Calculated properties

Ba3O9Sm4 (R3) | DFT-r2SCAN | volumetric mass density: 6.58 g/cm³ | E_compound − E_competing phases: 41 meV atom⁻¹
anti-Ruddlesden-Popper Ba4OSb2 (I4/mmm) | DFT-PBE | volumetric mass density: 5.22 g/cm³ | E_compound − E_competing phases: 6 meV atom⁻¹ | cohesive energy Ec: 3.83 eV/atom
GdRhBi (Pnma) | DFT-r2SCAN | volumetric mass density: 11.39 g/cm³ | E_compound − E_competing phases: 15 meV atom⁻¹ | cohesive energy Ec: 4.70 eV/atom | DOS at the Fermi level: 0.55 per eV per atom
Sr3Ag2Zn4Ga6 (I4/mmm) | DFT-r2SCAN | volumetric mass density: 6.21 g/cm³ | cohesive energy Ec: 2.65 eV/atom | DOS at the Fermi level: 0.376 per eV per atom
BaBeH4O4 (I41/a) | r²SCAN+rVV10 | volumetric mass density: 3.52 g/cm³ | E_compound − E_competing phases: 6 meV atom⁻¹ | cohesive energy Ec: 4.61 eV/atom
Ce2O13U5 (R-3m) | r²SCAN+U | volumetric mass density: 9.78 g/cm³ | E_compound − E_competing phases: 11 meV atom⁻¹
ReTeZr (P4/nmm) | r²SCAN+rVV10 | volumetric mass density: 10.28 g/cm³ | E_compound − E_competing phases: 421 meV atom⁻¹ | cohesive energy Ec: 5.82 eV/atom | DOS at the Fermi level: 0.46 per eV per atom
Ag4La13Mn2 (Immm) | DFT-r2SCAN | volumetric mass density: 6.31 g/cm³ | E_compound − E_competing phases: 87 meV atom⁻¹ | cohesive energy Ec: 3.66 eV/atom | DOS at the Fermi level: 1.21 per eV per atom
Ba2CdHgTe4 (I-42m) | DFT-r2SCAN | volumetric mass density: 6.72 g/cm³ | E_compound − E_competing phases: 53 meV atom⁻¹ | cohesive energy Ec: 3.04 eV/atom
MgNbO6Ta (P3) | DFT-PBE | volumetric mass density: 6.05 g/cm³ | E_compound − E_competing phases: 74 meV atom⁻¹ | cohesive energy Ec: 6.65 eV/atom
KNi5 (P6/mmm) | DFT-r2SCAN | volumetric mass density: 6.50 g/cm³ | E_compound − E_competing phases: 429 meV atom⁻¹ | cohesive energy Ec: 3.59 eV/atom | DOS at the Fermi level: 1.21 per eV per atom
MgNb2Ni3Sn3 (I-4m2) | DFT-r2SCAN | volumetric mass density: 7.62 g/cm³ | cohesive energy Ec: 4.59 eV/atom | DOS at the Fermi level: 0.062 per eV per atom